formula	case	method	on-site spring constant k_min of gold in the most compliant direction [eV/Å²]	on-site IFC of Au (intermediate axis) [eV/Å²]	on-site spring constant k_max of gold in the direction of greatest stiffness [eV/Å²]
monoclinic gallium oxide	point defect Au(Ga), octahedral Ga site, +2 charge state	DFT-PBEsol	39.5	48.1	51.2